First-principles data

compound  space group  theory  result
monoclinic C14H12BrF3O2  P21, monoclinic  r²SCAN+rVV10  number of electrons in occupied 4p states per Br atom 5.0; centroid of the occupied Br 4p PDOS (E_VBM = 0) -1.83 eV; number of electrons in occupied 2p states per F atom 5.3; centroid of the occupied F 2p PDOS (E_VBM = 0) -6.01 eV
K2GeO2  P-1  r2SCAN meta-GGA  mean net atomic charge of K from Bader analysis 0.82 e; mean net atomic charge of Ge from Bader analysis 1.12 e; mean net atomic charge of O from Bader analysis -1.38 e
C7H4CdN4O3  P21/c  r²SCAN+rVV10  number of electrons in occupied 4d states per Cd atom 9.9; centroid of the occupied Cd 4d PDOS (E_VBM = 0) -6.70 eV; number of electrons in occupied 2p states per C atom 2.3; centroid of the occupied C 2p PDOS (E_VBM = 0) -5.89 eV; number of electrons in occupied 2p states per O atom 4.8; centroid of the occupied O 2p PDOS (E_VBM = 0) -3.43 eV
Fe5Ni6Rh  Cmmm  r2SCAN meta-GGA  m(Rh) 0.83 μB
trigonal KSrInCl6  P-31c, trigonal  r²SCAN+rVV10  energy above the convex hull 38 meV/atom; cohesive energy of the solid 3.61 eV per atom; crystal density 2.74 g/cm^3
tetragonal CrNi6Sn  P4/mmm, tetragonal  r2SCAN meta-GGA  D(EF) with spin-orbit interaction 0.81 per eV per atom
orthorhombic RbPdUS3  Cmcm, orthorhombic  r²SCAN+rVV10 shifted to the HSE06 gap  RI (long-wavelength limit) 2.97; electronic part of the relative permittivity (εel) 8.79; n(589 nm) 2.66; optical anisotropy Δn in the long-wavelength limit 0.966; birefringence Δn at 589 nm 0.947; energy at which direct absorption first reaches 1 per micrometre 1.28 eV
CaY2Ni9  R-3m  r2SCAN meta-GGA  plasma energy 2.91 eV; rms band velocity at the Fermi level 2.58 ×10⁵ m/s; λ × ρ0 16.3 ×10⁻¹⁶ Ω m²; ħω_p,min 2.34 eV; max. plasma freq. 3.16 eV; ρλ along the most favorable axis 14.5 ×10⁻¹⁶ Ω m²
BaCdPF  P4/nmm  HSE06 hybrid DFT  calculated bandgap energy 1.9 eV
Ag2Cr3TaS8  Pmna  r2SCAN meta-GGA  electron effective mass along b 0.48 m_0; electron effective mass me* along the a direction 0.63 m_0; c-axis electron effective mass 1.9 m_0
monoclinic Sc2CoSn2  C2/m, monoclinic  r2SCAN meta-GGA  density of electronic states at εF 0.44 per eV per atom
tetragonal FeHgAsO  P4/nmm, tetragonal  r2SCAN meta-GGA  mean atomic volume 19 Å³/atom